DFT results

r2SCAN+rVV10//rev-vdW-DF2 predicts that the reaction Mo(acac)3(g) + 4 chd(g) → Mo(s) + 7/2 cyclo[CH2CH2CH2CH2CHCH](g) + 3 CH3CCC(CH3)O(g) + 3 CO(g) (acac: acetylacetonate, chd: 1,3-cyclohexadiene) (remark: this method missed its lab check, putting depositions too far uphill) has an electronic reaction energy of 8.07 eV, a reaction free energy with each gas at 1 bar (200 °C) of 3.72 eV, a reaction free energy with each gas at 1 bar (300 °C) of 2.88 eV and a reaction free energy with each gas at 1 bar (400 °C) of 2.04 eV. rev-vdW-DF2 gives the reaction 4/3 RuOF4(g) + 4/3 SiH4(g) → Ru(s) + 1/3 RuO4(g) + 4/3 SiF4(g) + 8/3 H2(g) (remark: this method missed its lab check, putting depositions too far uphill) an electronic reaction energy of -11.03 eV, a reaction free energy with each gas at 1 bar (200 °C) of -11.79 eV, a reaction free energy with each gas at 1 bar (300 °C) of -11.93 eV and a reaction free energy with each gas at 1 bar (400 °C) of -12.09 eV.